Computed values

amorphous In-Ga-Zn oxide (In:Ga:Zn = 1:1:2), O atom (neighbours Ga at 1.79 Å (which has 4 O), Zn at 2.05 Å (4 O), In at 2.15 Å (5 O), Zn at 2.39 Å (4 O)), defect-free, quenched sample 7, 1 eV broadening, energy scale calibrated to ZnO's measured peak by LAK with a full core hole on r2SCAN geometries (remark: not checked against measurements; a learned potential made the glass) → peak cross-section of the O K-edge absorption (1st of 3 peaks) 0.63 Mb, peak cross-section of the O K-edge absorption (2nd of 3 peaks) 0.77 Mb, peak cross-section of the O K-edge absorption (3rd of 3 peaks) 0.79 Mb
amorphous indium-gallium oxide (2:1 In:Ga), O atom (neighbours Ga at 2.10 Å (which has 5 O), In at 2.13 Å (6 O), In at 2.15 Å (6 O), In at 2.22 Å (6 O)), sample 5, generated by quenching, no defect introduced, smeared by 1 eV, energy axis anchored to the peak position measured for ZnO by r2SCAN with a full core hole (remark: not checked against measurements; a learned potential made the glass) → peak cross-section of the O K-edge absorption (1st of 3 peaks) 1.23 Mb, peak cross-section of the O K-edge absorption (2nd of 3 peaks) 0.77 Mb, peak cross-section of the O K-edge absorption (3rd of 3 peaks) 0.77 Mb
amorphous Ga-Zn oxide (Ga:Zn = 2:1), mean spectrum of 8 random O atoms, defect-free, quenched sample 6, 1 eV broadening, energy scale calibrated to ZnO's measured peak by r2SCAN with half a core hole (remark: not checked against measurements; a learned potential made the glass) → peak cross-section of the O K-edge absorption (the only peak) 1.07 Mb
a-InGaZnO4 model prepared by cooling at 3 K/ps, O atom (neighbours Ga at 1.90 Å (which has 4 O), Ga at 1.92 Å (4 O), Zn at 1.98 Å (4 O), In at 2.39 Å (6 O)), sample 8, generated by quenching, no defect introduced, smeared by 1 eV, energy axis anchored to the peak position measured for ZnO by r2SCAN with a full core hole (remark: not checked against measurements; a learned potential made the glass) → peak cross-section of the O K-edge absorption (1st of 2 peaks) 1.40 Mb, peak cross-section of the O K-edge absorption (2nd of 2 peaks) 1.02 Mb
amorphous Ga-Zn oxide (Ga:Zn = 1:1), O atom (neighbours Ga at 1.83 Å (which has 4 O), Ga at 1.88 Å (4 O), Zn at 1.97 Å (5 O)), defect-free, quenched sample 7, 1 eV broadening, energy scale calibrated to ZnO's measured peak by LAK with a full core hole on r2SCAN geometries (remark: not checked against measurements; a learned potential made the glass) → peak cross-section of the O K-edge absorption (1st of 3 peaks) 1.30 Mb, peak cross-section of the O K-edge absorption (2nd of 3 peaks) 0.90 Mb, peak cross-section of the O K-edge absorption (3rd of 3 peaks) 0.46 Mb
a-In–Ga–Zn–O with cation ratio In:Ga:Zn = 5:1:3, O atom (of a hydroxyl; neighbours Ga at 1.87 Å (which has 4 O), In at 2.18 Å (5 O); H at 0.990 Å; 0.99 Å from the defect) at interstitial H (charge +1; as a hydroxyl; nearest metals In at 2.5 Å, Ga at 2.5 Å, Zn at 2.9 Å, In at 2.9 Å and In at 3.1 Å), convolved with a 1 eV broadening function, energies calibrated on the observed peak of ZnO by LAK with a full core hole on r2SCAN geometries (remark: not checked against measurements; a learned potential made the glass; includes a lasting rearrangement of the glass) → peak cross-section of the O K-edge absorption (1st of 3 peaks) 1.15 Mb, peak cross-section of the O K-edge absorption (2nd of 3 peaks) 0.93 Mb, peak cross-section of the O K-edge absorption (3rd of 3 peaks) 0.53 Mb
amorphous indium-gallium oxide (1:1 In:Ga), mean spectrum of 8 random O atoms, sample 8, generated by quenching, no defect introduced, smeared by 1 eV, energy axis anchored to the peak position measured for ZnO by r2SCAN with a full core hole (remark: not checked against measurements; a learned potential made the glass) → peak cross-section of the O K-edge absorption (1st of 2 peaks) 1.09 Mb, peak cross-section of the O K-edge absorption (2nd of 2 peaks) 0.84 Mb
a-In–Ga–Zn–O with cation ratio In:Ga:Zn = 3:1:1, O atom (neighbours Ga at 1.88 Å (which has 5 O), Zn at 1.95 Å (4 O), In at 2.11 Å (6 O); 2.21 Å from the defect) at an O vacancy (charge +2; the missing O was bonded to 1 In and 2 Ga; nearest metals Ga at 2.1 Å, Ga at 2.2 Å, In at 2.8 Å, In at 3.4 Å and In at 3.5 Å), convolved with a 1 eV broadening function, energies calibrated on the observed peak of ZnO by r2SCAN with half a core hole (remark: not checked against measurements; a learned potential made the glass) → peak cross-section of the O K-edge absorption (1st of 2 peaks) 0.99 Mb, peak cross-section of the O K-edge absorption (2nd of 2 peaks) 0.96 Mb
amorphous indium-zinc oxide (2:1 In:Zn), O atom (neighbours In at 2.07 Å (which has 4 O), In at 2.15 Å (6 O), In at 2.24 Å (6 O), In at 2.30 Å (6 O)), sample 3, generated by quenching, no defect introduced, smeared by 1 eV, energy axis anchored to the peak position measured for ZnO by r2SCAN with half a core hole (remark: not checked against measurements; a learned potential made the glass) → peak cross-section of the O K-edge absorption (1st of 3 peaks) 1.43 Mb, peak cross-section of the O K-edge absorption (2nd of 3 peaks) 0.79 Mb, peak cross-section of the O K-edge absorption (3rd of 3 peaks) 0.70 Mb
amorphous In-Ga-Zn oxide (In:Ga:Zn = 1:4:1), O atom (neighbours Ga at 1.80 Å (which has 4 O), Ga at 2.04 Å (5 O), In at 2.14 Å (6 O)), defect-free, quenched sample 1, 1 eV broadening, energy scale calibrated to ZnO's measured peak by LAK with a full core hole on r2SCAN geometries (remark: not checked against measurements; a learned potential made the glass) → peak cross-section of the O K-edge absorption (1st of 5 peaks) 1.10 Mb, peak cross-section of the O K-edge absorption (2nd of 5 peaks) 0.68 Mb, peak cross-section of the O K-edge absorption (3rd of 5 peaks) 0.58 Mb, peak cross-section of the O K-edge absorption (4th of 5 peaks) 0.49 Mb, peak cross-section of the O K-edge absorption (5th of 5 peaks) 0.40 Mb
a-In–Ga–Zn–O with cation ratio In:Ga:Zn = 5:1:6, O atom (of a hydroxyl; neighbours In at 2.12 Å (which has 5 O), In at 2.14 Å (5 O), In at 2.63 Å (6 O); H at 0.991 Å; 0.99 Å from the defect) at interstitial H (charge +1; as a hydroxyl; nearest metals Ga at 2.6 Å, In at 2.7 Å, In at 2.8 Å, In at 2.9 Å and Zn at 3.3 Å), convolved with a 1 eV broadening function, energies calibrated on the observed peak of ZnO by LAK with a full core hole on r2SCAN geometries (remark: not checked against measurements; a learned potential made the glass) → peak cross-section of the O K-edge absorption (1st of 3 peaks) 0.80 Mb, peak cross-section of the O K-edge absorption (2nd of 3 peaks) 1.44 Mb, peak cross-section of the O K-edge absorption (3rd of 3 peaks) 0.36 Mb
a-In–Ga–Zn–O with cation ratio In:Ga:Zn = 1:2:1, mean spectrum of 8 random O atoms, sample 6, generated by quenching, no defect introduced, smeared by 1 eV, energy axis anchored to the peak position measured for ZnO by r2SCAN with a full core hole (remark: not checked against measurements; a learned potential made the glass) → peak cross-section of the O K-edge absorption (the only peak) 1.00 Mb
a-In–Ga–Zn–O with cation ratio In:Ga:Zn = 2:1:1, O atom (neighbours Ga at 1.83 Å (which has 4 O), Zn at 2.05 Å (4 O), In at 2.10 Å (6 O), Ga at 2.25 Å (5 O)), sample 6, generated by quenching, no defect introduced, smeared by 1 eV, energy axis anchored to the peak position measured for ZnO by r2SCAN with a full core hole (remark: not checked against measurements; a learned potential made the glass) → peak cross-section of the O K-edge absorption (1st of 2 peaks) 1.06 Mb, peak cross-section of the O K-edge absorption (2nd of 2 peaks) 0.99 Mb
amorphous In-Ga-Zn oxide (In:Ga:Zn = 1:1:4), O atom (of a hydroxyl; neighbours Zn at 2.03 Å (which has 4 O), Zn at 2.12 Å (5 O), In at 2.14 Å (5 O); H at 0.995 Å; 1.0 Å from the defect) at interstitial H (charge +1; as a hydroxyl; nearest metals Zn at 2.4 Å, Zn at 2.4 Å, Zn at 2.4 Å, Zn at 2.6 Å and In at 2.7 Å), 1 eV broadening, energy scale calibrated to ZnO's measured peak by LAK with a full core hole on r2SCAN geometries (remark: not checked against measurements; a learned potential made the glass; includes a lasting rearrangement of the glass) → peak cross-section of the O K-edge absorption (1st of 3 peaks) 1.05 Mb, peak cross-section of the O K-edge absorption (2nd of 3 peaks) 1.16 Mb, peak cross-section of the O K-edge absorption (3rd of 3 peaks) 0.41 Mb
a-In–Ga–Zn–O with cation ratio In:Ga:Zn = 3:1:2, O atom (neighbours Zn at 1.92 Å (which has 4 O), Ga at 2.06 Å (5 O), In at 2.11 Å (6 O), In at 2.12 Å (6 O)), sample 7, generated by quenching, no defect introduced, smeared by 1 eV, energy axis anchored to the peak position measured for ZnO by LAK with a full core hole on r2SCAN geometries (remark: not checked against measurements; a learned potential made the glass) → peak cross-section of the O K-edge absorption (1st of 3 peaks) 0.97 Mb, peak cross-section of the O K-edge absorption (2nd of 3 peaks) 0.92 Mb, peak cross-section of the O K-edge absorption (3rd of 3 peaks) 0.35 Mb
amorphous gallium-zinc oxide (1:5 Ga:Zn), O atom (neighbours Zn at 1.87 Å (which has 4 O), Zn at 1.89 Å (4 O), Zn at 1.90 Å (4 O)), sample 3, generated by quenching, no defect introduced, smeared by 1 eV, energy axis anchored to the peak position measured for ZnO by LAK with a full core hole on r2SCAN geometries (remark: not checked against measurements; a learned potential made the glass) → peak cross-section of the O K-edge absorption (1st of 3 peaks) 1.00 Mb, peak cross-section of the O K-edge absorption (2nd of 3 peaks) 0.43 Mb, peak cross-section of the O K-edge absorption (3rd of 3 peaks) 0.47 Mb
amorphous In-Ga-Zn oxide (In:Ga:Zn = 3:2:1), O atom (neighbours Ga at 1.85 Å (which has 5 O), In at 2.08 Å (6 O), In at 2.15 Å (6 O)), defect-free, quenched sample 7, 1 eV broadening, energy scale calibrated to ZnO's measured peak by r2SCAN with half a core hole (remark: not checked against measurements; a learned potential made the glass) → peak cross-section of the O K-edge absorption (1st of 3 peaks) 0.93 Mb, peak cross-section of the O K-edge absorption (2nd of 3 peaks) 1.06 Mb, peak cross-section of the O K-edge absorption (3rd of 3 peaks) 0.45 Mb
amorphous gallium-zinc oxide (5:1 Ga:Zn), O atom (neighbours Ga at 1.87 Å (which has 4 O), Ga at 1.87 Å (4 O), Ga at 1.92 Å (4 O)), sample 8, generated by quenching, no defect introduced, smeared by 1 eV, energy axis anchored to the peak position measured for ZnO by r2SCAN with half a core hole (remark: not checked against measurements; a learned potential made the glass) → peak cross-section of the O K-edge absorption (the only peak) 1.79 Mb
amorphous indium-zinc oxide (1:2 In:Zn), O atom (neighbours Zn at 2.05 Å (which has 4 O), In at 2.19 Å (5 O), In at 2.22 Å (6 O), In at 2.30 Å (5 O), Zn at 2.33 Å (5 O)), sample 1, generated by quenching, no defect introduced, smeared by 1 eV, energy axis anchored to the peak position measured for ZnO by r2SCAN with half a core hole (remark: not checked against measurements; a learned potential made the glass) → peak cross-section of the O K-edge absorption (1st of 3 peaks) 1.28 Mb, peak cross-section of the O K-edge absorption (2nd of 3 peaks) 0.80 Mb, peak cross-section of the O K-edge absorption (3rd of 3 peaks) 0.75 Mb
amorphous indium-gallium oxide (1:5 In:Ga), O atom (neighbours Ga at 1.95 Å (which has 5 O), In at 2.08 Å (5 O), In at 2.09 Å (6 O), Ga at 2.27 Å (5 O)), sample 1, generated by quenching, no defect introduced, smeared by 1 eV, energy axis anchored to the peak position measured for ZnO by r2SCAN with a full core hole (remark: not checked against measurements; a learned potential made the glass) → peak cross-section of the O K-edge absorption (1st of 3 peaks) 1.05 Mb, peak cross-section of the O K-edge absorption (2nd of 3 peaks) 0.85 Mb, peak cross-section of the O K-edge absorption (3rd of 3 peaks) 0.63 Mb
a-In–Ga–Zn–O with cation ratio In:Ga:Zn = 1:3:2, O atom (neighbours In at 2.05 Å (which has 5 O), In at 2.08 Å (5 O), Zn at 2.22 Å (5 O)), sample 7, generated by quenching, no defect introduced, smeared by 1 eV, energy axis anchored to the peak position measured for ZnO by LAK with a full core hole on r2SCAN geometries (remark: not checked against measurements; a learned potential made the glass) → peak cross-section of the O K-edge absorption (1st of 3 peaks) 0.74 Mb, peak cross-section of the O K-edge absorption (2nd of 3 peaks) 0.78 Mb, peak cross-section of the O K-edge absorption (3rd of 3 peaks) 0.44 Mb
a-In–Ga–Zn–O with cation ratio In:Ga:Zn = 2:1:3, O atom (neighbours Zn at 1.97 Å (which has 4 O), In at 2.14 Å (5 O), Zn at 2.20 Å (4 O), In at 2.29 Å (6 O)), sample 4, generated by quenching, no defect introduced, smeared by 1 eV, energy axis anchored to the peak position measured for ZnO by LAK with a full core hole on r2SCAN geometries (remark: not checked against measurements; a learned potential made the glass) → peak cross-section of the O K-edge absorption (1st of 4 peaks) 0.72 Mb, peak cross-section of the O K-edge absorption (2nd of 4 peaks) 0.71 Mb, peak cross-section of the O K-edge absorption (3rd of 4 peaks) 0.86 Mb, peak cross-section of the O K-edge absorption (4th of 4 peaks) 0.81 Mb
a-In–Ga–Zn–O with cation ratio In:Ga:Zn = 2:1:2, O atom (of a hydroxyl; neighbours Zn at 1.94 Å (which has 4 O), In at 2.06 Å (5 O); H at 0.987 Å; 0.99 Å from the defect) at interstitial H (charge +1; as a hydroxyl; nearest metals Zn at 2.5 Å, In at 2.7 Å, Zn at 2.7 Å, In at 2.8 Å and In at 3.5 Å), convolved with a 1 eV broadening function, energies calibrated on the observed peak of ZnO by r2SCAN with a full core hole (remark: not checked against measurements; a learned potential made the glass; includes a lasting rearrangement of the glass) → peak cross-section of the O K-edge absorption (the only peak) 1.55 Mb
amorphous indium-zinc oxide (1:5 In:Zn), O atom (neighbours Zn at 1.94 Å (which has 4 O), Zn at 1.95 Å (4 O), Zn at 1.97 Å (3 O), Zn at 2.01 Å (3 O); 2.65 Å from the defect) at an O vacancy (charge 0; the missing O was bonded to 4 Zn; nearest metals Zn at 1.5 Å, Zn at 1.8 Å, Zn at 2.0 Å, Zn at 2.4 Å and Zn at 3.2 Å), convolved with a 1 eV broadening function, energies calibrated on the observed peak of ZnO by r2SCAN with half a core hole (remark: not checked against measurements; a learned potential made the glass) → peak cross-section of the O K-edge absorption (the only peak) 1.07 Mb